Computed values

SnCo4Sc (F-43m) by DFT-r2SCAN => electrons per atom (filled shells, Sc 3d) 2.1, band centre from the Fermi level (filled shells, Sc 3d) -2.44 eV, electrons per atom (filled shells, Co 3d) 7.7, band centre from the Fermi level (filled shells, Co 3d) -2.82 eV, electrons per atom (filled shells, Sn 5s) 1.4, band centre from the Fermi level (filled shells, Sn 5s) -8.64 eV
C10H18O6Zn (P2_1/c) by r2SCAN+rVV10 => electron mass (along c) 0.82 m_e, electron mass (along b) 12 m_e